DFT results

compound; case; functional; average distance between the defect H atom and 3 neighboring Al atoms [Å]
wurtzite aluminium nitride; H in an interstitial position (H_{i}), q = -1, C3v; RPBE at r2SCAN's lattice; 1.758